{"formula": "Sr6Y2Al4O15 (001)", "sg": "C2", "case": "top layer a half-occupied layer of Sr, then O, from the bulk band edges", "xc": "HSE06", "electron affinity [eV]": -1.09}
{"formula": "Lu2Cu2O5 (110)", "sg": "Pna2_1", "case": "top layer CuO, then a half-occupied layer of Lu, O and Lu, from the bulk band edges", "xc": "r²SCAN", "electron affinity [eV]": 3.31}
{"formula": "ordered InTe0.5Se0.5 (0001)", "sg": "P-6m2", "case": "top layer Te, then In, from the bulk band edges", "xc": "r2SCAN+rVV10", "electron affinity [eV]": 4.69}
{"formula": "scheelite SrWO4 (001)", "sg": "I4_1/a", "case": "top layer 2 O, then SrW, from the bulk band edges", "xc": "HSE06", "electron affinity [eV]": 2.30}
{"formula": "Y4Si2O7S3 (001)", "sg": "I4_1/amd", "case": "top layer a half-occupied layer of S, then 4 O, from the bulk band edges", "xc": "HSE06", "electron affinity [eV]": 3.11}
{"formula": "Cu2Ga2TeSe3", "sg": "C2", "case": "(11-1) surface, ending in CuGaTeSe over GaSe2, from the bulk band edges", "xc": "r²SCAN", "electron affinity [eV]": 4.46}
{"formula": "half-Heusler ScPdSb (111)", "sg": "F-43m", "case": "top layer Sb, then Pd, from the bulk band edges", "xc": "r²SCAN", "electron affinity [eV]": 4.63}
{"formula": "Cu3TaTe3Se (0001)", "sg": "R3m", "case": "top layer Ta, then 3 Te, from the bulk band edges", "xc": "HSE06", "electron affinity [eV]": 2.32}